Computed values

compound  space group  case  theory  calculated E_gap [eV]  experimental value
krypton  Fm-3m  (111) in-plane biaxial strain of +1%  HSE06+D3  8.63  unstrained Kr (solid): band gap = 11.6 eV (ionization to conduction band bottom)
BaSrZr2As4O16  C2/m  -  HSE  5.52  -